* initially bare Pt(111), after adsorbing 5.0 Cl per nm², reaction 1/2 Cl2(g) → Cl(surface), 0.80 nm² cell: RPBE//r²SCAN+rVV10 (remark: r2SCAN+rVV10 missed its lab check; r2SCAN+rVV10's magnetism here may be an artefact) mean reaction energy between zero coverage and this coverage -0.85 eV, average reaction energy from 3.7 per nm² to this coverage -0.67 eV
* AlN(10-10), starting from the clean surface, with 2.2 N per nm² each exchanged for 3 Cl, reaction N(surface) + 3/2 Cl2(g) → 3 Cl(surface) + 1/2 N2(g), periodic surface cell, 0.93 nm² in area: RPBE//r²SCAN+rVV10 (remark: not checked against measurements) mean reaction energy between zero coverage and this coverage -5.85 eV
* Mo(100) + 10.1 F/nm² (adsorbed on the bare surface), reaction 1/2 F2(g) → F(surface), periodic surface cell, 0.79 nm² in area: RPBE//r²SCAN+rVV10 (remark: r2SCAN+rVV10 missed its lab check; r2SCAN+rVV10's magnetism here may be an artefact) mean reaction energy between zero coverage and this coverage -3.94 eV, average reaction energy from 7.6 per nm² to this coverage -3.73 eV
* originally bare m-HfO2(-111) slab with 0.8 S atoms/nm² substituted on O sites, reaction O(surface) + H2S(g) → S(surface) + H2O(g), periodic surface cell, 1.31 nm² in area: RPA@PBEsol//r²SCAN+rVV10 (remark: not checked against measurements) mean reaction energy between zero coverage and this coverage -0.42 eV